Computed values

Compound	Symmetry	Case	Theory	Remark	Result
SiMe3(OMe) adsorbed on hydroxylated monoclinic HfO2(-111), with 2.3 terminal OH and 2.3 bridging OH per nm²	-	coverage 0.76 per nm², reacted: split into SiC3H9 (on O) and CH3O (on Hf), 1 Si-O bond opened	rev-vdW-DF2//r2SCAN+rVV10	not checked against measurements; other products may be lower	adsorption energy of the reacted state relative to the gas-phase molecule (negative if exothermic) -1.23 eV
quartz (SiO2)	P3221	v_Si–H_i pair, net charge +1, spin quantum number 1, approx. C1 local symmetry	PBEsol on HSE06 geometries	-	total hydrogen spin population 0.01 electrons; total oxygen spin population 1.99 electrons; total silicon spin population 0.00 electrons